Simulation summary

Cs<sub>2</sub>KInBr<sub>6</sub> (Fm-3m) was studied in r2SCAN+rVV10, where its density equals 4.00 g/cm3, its E<sub>hull</sub> (compound itself excluded from the hull) equals 24 meV/atom and its E<sub>coh</sub> equals 3.06 eV per atom. Within r²SCAN, MgNiO<sub>2</sub> (R-3m) is found to have a density of 5.21 g/cm3, an E<sub>hull</sub> (compound itself excluded from the hull) of 16 meV/atom and an E<sub>coh</sub> of 5.08 eV per atom.